| crystal | system | theory | remark | ICOHP averaged over the bonds from added Cl in a face-centred cubic (fcc) hollow to its 3 Co neighbours [eV] | avg. Cl-Co ICOBI bond order (fcc hollow, added Cl bonded to 3 Co) |
|---|---|---|---|---|---|
| initially bare Co(0001), after adsorbing 9.5 Cl per nm² | 0.63 nm² cell | r²SCAN+rVV10 | from a provisional projection | -1.53 | 0.23 |